DFT results

[r²SCAN] amorphous oxide of In and Ga in the atomic ratio 1:5, Ga atom (neighbours O at 1.91, 1.93, 2.00 and 2.10 Å; H at 1.57 Å; nearest metal Ga at 3.09 Å; 1.57 Å from the defect) at an O vacancy holding one H (charge -1; as H on metal; the missing O was bonded to 1 In and 2 Ga; nearest metals Ga at 1.9 Å, In at 2.0 Å, Ga at 2.4 Å, Ga at 3.4 Å and Ga at 3.6 Å) (remark: such values missed their lab check; a learned potential made the glass; metals trap two of the electrons, and in HSE06 such forms are almost never as stable as charge +1; the sign means little, as η is near 1): quadrupole interaction constant C_Q of the ⁷¹Ga nucleus = -20.4 MHz, electric field gradient asymmetry parameter = 0.92
[LAK on r2SCAN geometries] amorphous InGaZnO₄ with a low mass density of 5.53 g cm⁻³, Ga atom (bonded to 4 O; 3.98 Å from the defect) at an O vacancy holding one H (charge +1; as H on metal; the missing O was bonded to 1 In, 1 Ga and 1 Zn; nearest metals Zn at 1.9 Å, In at 2.1 Å, Ga at 2.7 Å, Zn at 3.4 Å and Zn at 3.4 Å) (remark: such values missed their lab check; a learned potential made the glass; includes a lasting rearrangement of the glass): quadrupole interaction constant C_Q of the ⁷¹Ga nucleus = 17.5 MHz
[r2SCAN with semicore states] In-Ga-Zn oxide (amorphous, 4:2:3 metal atomic ratio), Ga atom (bonded to 5 O at 1.86 to 2.13 Å), defect-free, melt-quenched sample 6 (remark: such values missed their lab check; a learned potential made the glass): quadrupole interaction constant C_Q of the ⁷¹Ga nucleus = -20.4 MHz
[r²SCAN] In-Ga-Zn oxide (amorphous, 1:2:1 metal atomic ratio), Ga atom (bonded to 5 O; 2.57 Å from the defect) at interstitial H (charge -1; as a hydroxyl; nearest metals Ga at 2.5 Å, Ga at 2.6 Å, Ga at 2.6 Å, Ga at 2.6 Å and In at 2.6 Å) (remark: such values missed their lab check; a learned potential made the glass; metals trap two of the electrons, and in HSE06 such forms are almost never as stable as charge +1): quadrupole interaction constant C_Q of the ⁷¹Ga nucleus = -22.6 MHz, electric field gradient asymmetry parameter = 0.58
[r²SCAN] In-Ga-Zn oxide (amorphous, 1:4:1 metal atomic ratio), Ga atom (with a share of the trapped electrons; neighbours O at 1.91, 1.94, 2.10 and 2.25 Å; nearest metal Ga at 2.96 Å; 1.5 Å from the defect) at an O vacancy (charge 0; the missing O was bonded to 3 Ga; nearest metals Ga at 1.5 Å, Ga at 1.7 Å, Ga at 2.3 Å, Ga at 3.1 Å and Zn at 3.1 Å) (remark: such values missed their lab check; a learned potential made the glass): quadrupole interaction constant C_Q of the ⁷¹Ga nucleus = -22.2 MHz, electric field gradient asymmetry parameter = 0.38
[HSE06 on r2SCAN geometries] In-Ga-Zn oxide (amorphous, 2:3:1 metal atomic ratio), Ga atom (with a share of the trapped electrons; neighbours O at 1.92, 1.92, 1.96 and 2.02 Å; nearest metal Ga at 2.65 Å; 2.22 Å from the defect) at an O vacancy holding one H (charge -1; as H on metal; the missing O was bonded to 1 In and 2 Ga; nearest metals Ga at 2.0 Å, In at 2.1 Å, Ga at 2.2 Å, Ga at 2.6 Å and Ga at 3.4 Å) (remark: such values missed their lab check; a learned potential made the glass; it may ionize in a larger cell; metals trap two of the electrons, and in HSE06 such forms are almost never as stable as charge +1): quadrupole interaction constant C_Q of the ⁷¹Ga nucleus = 17.1 MHz, electric field gradient asymmetry parameter = 0.22
[LAK on r2SCAN geometries] amorphous In-Ga oxide (In:Ga = 3:1), Ga atom (bonded to 5 O; 3.24 Å from the defect) at interstitial H (charge -1; as H on metal; nearest metals In at 1.7 Å, Ga at 2.3 Å, In at 3.0 Å, Ga at 3.2 Å and Ga at 3.2 Å) (remark: such values missed their lab check; a learned potential made the glass; the structure isn't a minimum in HSE06; usually not the lowest form at this charge; includes a lasting rearrangement of the glass; the sign means little, as η is near 1): quadrupole interaction constant C_Q of the ⁷¹Ga nucleus = 14.6 MHz
[HSE06 on r2SCAN geometries] In-Ga-Zn oxide (amorphous, 2:1:2 metal atomic ratio), Ga atom (bonded to 5 O; 3.61 Å from the defect) at an O vacancy (charge +2; the missing O was bonded to 2 In and 1 Zn; nearest metals In at 2.1 Å, In at 2.4 Å, Zn at 2.7 Å, Ga at 3.1 Å and Zn at 3.4 Å) (remark: such values missed their lab check; a learned potential made the glass): quadrupole interaction constant C_Q of the ⁷¹Ga nucleus = -17.3 MHz
[LAK on r2SCAN geometries] amorphous In-Ga-Zn oxide (In:Ga:Zn = 2:2:1), Ga atom (bonded to 4 O; 3.54 Å from the defect) at interstitial H (charge -1; as a hydroxyl; nearest metals Zn at 2.5 Å, Ga at 2.5 Å, In at 2.7 Å, Ga at 2.8 Å and Ga at 2.8 Å) (remark: such values missed their lab check; a learned potential made the glass; metals trap two of the electrons, and in HSE06 such forms are almost never as stable as charge +1): quadrupole interaction constant C_Q of the ⁷¹Ga nucleus = 22.7 MHz
[LAK on r2SCAN geometries] amorphous oxide of Ga and Zn in the atomic ratio 1:1, Ga atom (bonded to 4 O; 3.25 Å from the defect) at interstitial H (charge -1; as H on metal; nearest metals Zn at 1.7 Å, Zn at 1.9 Å, Ga at 2.4 Å, Ga at 3.2 Å and Zn at 3.3 Å) (remark: such values missed their lab check; a learned potential made the glass; usually not the lowest form at this charge): quadrupole interaction constant C_Q of the ⁷¹Ga nucleus = 21.9 MHz
[HSE06 on r2SCAN geometries] In-Ga-Zn oxide (amorphous, 2:1:1 metal atomic ratio), Ga atom (bonded to 4 O; 3.65 Å from the defect) at an O vacancy (charge 0; the missing O was bonded to 1 In, 1 Ga and 1 Zn; nearest metals Ga at 1.5 Å, In at 1.7 Å, Zn at 2.0 Å, Ga at 3.1 Å and Zn at 3.5 Å) (remark: such values missed their lab check; a learned potential made the glass): quadrupole interaction constant C_Q of the ⁷¹Ga nucleus = 8.5 MHz
[HSE06 on r2SCAN geometries] amorphous Ga₂O₃, Ga atom (bonded to 5 O; 3.60 Å from the defect) at interstitial H (charge +1; as a hydroxyl; nearest metals Ga at 2.5 Å, Ga at 2.6 Å, Ga at 2.6 Å, Ga at 3.2 Å and Ga at 3.3 Å) (remark: such values missed their lab check; a learned potential made the glass): quadrupole interaction constant C_Q of the ⁷¹Ga nucleus = 21.0 MHz
[LAK on r2SCAN geometries] amorphous oxide of Ga and Zn in the atomic ratio 2:1, Ga atom (bonded to 4 O; 3.30 Å from the defect) at an O vacancy holding two H (charge +2; as one H on metal and a hydroxyl; the missing O was bonded to 3 Ga; nearest metals Ga at 1.6 Å, Ga at 2.0 Å, Ga at 2.3 Å, Zn at 3.1 Å and Ga at 3.2 Å) (remark: such values missed their lab check; a learned potential made the glass): quadrupole interaction constant C_Q of the ⁷¹Ga nucleus = -17.4 MHz
[r2SCAN with semicore states] amorphous In-Ga-Zn oxide (In:Ga:Zn = 1:3:6), Ga atom (bonded to 5 O at 1.88 to 2.06 Å), defect-free, quenched sample 3 (remark: such values missed their lab check; a learned potential made the glass): quadrupole interaction constant C_Q of the ⁷¹Ga nucleus = -6.6 MHz
[HSE06 on r2SCAN geometries] amorphous oxide of In and Ga in the atomic ratio 1:2, Ga atom (bonded to 5 O and 1 H; to 5 O without the defect; 1.84 Å from the defect) at an O vacancy holding one H (charge -1; as H on metal; the missing O was bonded to 2 In and 2 Ga; nearest metals Ga at 1.9 Å, Ga at 2.4 Å, In at 2.5 Å, In at 2.6 Å and In at 2.7 Å) (remark: such values missed their lab check; a learned potential made the glass; metals trap two of the electrons, and in HSE06 such forms are almost never as stable as charge +1): quadrupole interaction constant C_Q of the ⁷¹Ga nucleus = -14.6 MHz
[r²SCAN] In-Ga-Zn oxide (amorphous, 3:1:2 metal atomic ratio), Ga atom (bonded to 4 O at 1.81 to 1.88 Å) (the lower in coupling of 2 such), defect-free, melt-quenched sample 7 (remark: such values missed their lab check; a learned potential made the glass): quadrupole interaction constant C_Q of the ⁷¹Ga nucleus = 11.4 MHz, electric field gradient asymmetry parameter = 0.41